Calculated properties

When a sheet of VReS4 (on the lattice of MoReS4) is calculated with PBEsol, the ionization potential is 5.64 eV.

When a 2D form of SSeSn is calculated with PBEsol, the ionization potential is 6.24 eV.

When a 2D form of MoS4Zr (+2% equibiaxial in-plane strain) is calculated with RPBE, the ionization potential is 6.09 eV.

We ran HSE06 on a 2D form of molybdenum(IV) sulfide (+0.5% equibiaxial in-plane strain) and found that its ionization potential is 6.39 eV.

We ran PW91 on a 2D form of BiGe2Sb3Te8 (+1.5% equibiaxial in-plane strain) (remark: doubtful) and found that its ionization potential is 4.70 eV.

We ran PBEsol on a 2D form of germanous oxide and found that its ionization potential is 5.61 eV.

When a 2D form of AlCoP2S6 is calculated with PBEsol, the ionization potential is 4.89 eV.

We ran HSE06 on a sheet of SnI2 and found that its ionization potential is 6.51 eV.

We ran PBEsol on a sheet of InGaS2 (remark: doubtful) and found that its ionization potential is 6.18 eV.

When a 2D form of gallium monotelluride is calculated with r2SCAN, the ionization potential is 5.18 eV.

We ran PBEsol on a 2D form of stannic sulfide (+4% equibiaxial in-plane strain) and found that its ionization potential is 6.99 eV.

When a 2D form of ordered WS0.5Se1.5 (uniaxially strained in-plane by +3%, normal to a shortest lattice vector) is calculated with SCAN (remark: doubtful), the ionization potential is 5.35 eV.